First-principles data

LDA gives an As atom occupying a Se lattice site (site 1 of 3) in ordered InSe0.75S0.25 (Imm2) (1 of 12 replaced) (remark: doubtful: it includes the strain energy of another functional's geometry) a ΔE_sub of 1.54 eV.
PBEsol predicts that C substituting for Be in zinc-blende BeS (F-43m) (1 in 27) has a ΔE_sub of 6.99 eV.
SevenNet-0 (machine-learned potential) gives a Sr atom occupying an Ir lattice site in arsenopyrite-type iridium dinitride (1 of 12 replaced) a ΔE_sub of -2.87 eV.
HSE06+D3(BJ) predicts that Se substituting for O in O1-NiO2 (P-3m1) (1 in 18) (remark: doubtful: it includes the strain energy of another functional's geometry) has a ΔE_sub of 0.97 eV.
PET-OMAD-S+D3(BJ) (machine-learned potential) predicts that an As atom occupying a Sb lattice site (site 3 of 3) in ordered In0.6Ga0.4Sb (F222) (1 of 15 replaced) has a ΔE_sub of -0.28 eV.
HSE06 gives a W atom occupying a Ta lattice site in TaRuPt2 (P4/mmm) (1 of 8 replaced) a ΔE_sub of 2.24 eV.
PBEsol predicts that Bi substituting for Cd in wurtzite-stannite Cu2CdGeS4 (Pmn21) (1 in 4) has a ΔE_sub of 1.97 eV.
HSE06 gives a W atom occupying a Zr lattice site in ZrInSeS (R3m) (1 of 7 replaced) (remark: doubtful: the cells may differ in a second way, such as a distortion that only some of them made, so their differences needn't come from the stated change) a ΔE_sub of 3.35 eV.
r²SCAN+D3(BJ)-ATM gives an Ag atom occupying a Lu lattice site in scheelite-type lutetium vanadate (I4_1/a) (1 of 8 replaced) a ΔE_sub of 12.11 eV.
r2SCAN predicts that Sb substituting for Se in a sheet of Mg2SeI2 (1 in 7) has a ΔE_sub of 3.16 eV.
r2SCAN gives a Li atom occupying a Cu lattice site (next to 2 Cu and 10 Pd) in Pd5Cu3 (Cmmm) (1 of 12 replaced) a ΔE_sub of -0.69 eV.
r2SCAN predicts that Ga substituting for B in a sheet of BSe (1 in 32) has a ΔE_sub of 0.22 eV.
PET-OMat-S (machine-learned potential) gives an Y atom occupying a Ca lattice site in CaBiO2I (I4mm) (1 of 5 replaced) a ΔE_sub of -0.86 eV.
PBEsol+D3(BJ) predicts that a Cd atom occupying an In lattice site in Ag3In (C2/m) (1 of 8 replaced) (remark: doubtful: it includes the strain energy of another functional's geometry) has a ΔE_sub of 0.04 eV.
SCAN+rVV10 gives a P atom occupying an O lattice site in Ba2PtInO6 (Fm-3m) (1 of 24 replaced) (remark: doubtful: it includes the strain energy of another functional's geometry) a ΔE_sub of 5.28 eV.
PBEsol gives a Cd atom occupying an Ag lattice site (site 1 of 2) in BaAg2SnSe3Te (P1) (1 of 8 replaced) a ΔE_sub of 0.05 eV.
PBEsol gives a Hf atom occupying a Sc lattice site (next to 7 Ga) in Sc4PdGa3 (Pmm2) (1 of 16 replaced) a ΔE_sub of 0.41 eV.
rev-vdW-DF2 gives a K atom occupying a Ba lattice site (5-fold site) in Ba5Al6 (P-6m2) (1 of 15 replaced) (remark: doubtful: it includes the strain energy of another functional's geometry) a ΔE_sub of 1.00 eV.
MACE-MPA-0 (machine-learned potential) predicts that a Sn atom occupying a Bi lattice site in AuBiOS (Cmme) (1 of 8 replaced) has a ΔE_sub of -0.08 eV.
PBEsol gives a Pb atom occupying a Sn lattice site in Ni2AuSn (I4/mmm) (1 of 8 replaced) a ΔE_sub of 1.06 eV.
r2SCAN gives a Zn atom occupying a Ta lattice site in WC-type tantalum(III) nitride (1 of 18 replaced) a ΔE_sub of 4.37 eV.
r²SCAN+rVV10 predicts that a Ni atom occupying a Fe lattice site in FeCo2AlC (P2/m) (1 of 6 replaced) (remark: doubtful: it includes the strain energy of another functional's geometry) has a ΔE_sub of -0.50 eV.
HSE06 predicts that a Ge atom occupying an Al lattice site in InAlTe3 (R3m) (1 of 7 replaced) (remark: doubtful: it includes the strain energy of another functional's geometry) has a ΔE_sub of 0.42 eV.
HSE06 gives a Ni atom occupying an Al lattice site (site 1 of 3) in orthorhombic MnAl6 (1 of 24 replaced) a ΔE_sub of -0.33 eV.